Calculated properties

compound	space group	method	density of states within about 0.2 eV of the Fermi level [states/eV per atom]
Hg2PbP2	P-4m2	vdW-DF-cx	0.467